Simulation summary

[Cd(OH)2(H2O)3](aq), five-coordinate, distorted square pyramid, S = 0 | ωB97M-V/SMD//B3LYP-D4 with no outer waters | WBI of the Cd–O(hydroxide) bond: 0.27 | min. Cd–O(aqua) Wiberg bond order (WBO): 0.06 | maximum cadmium–water bond order (Wiberg): 0.07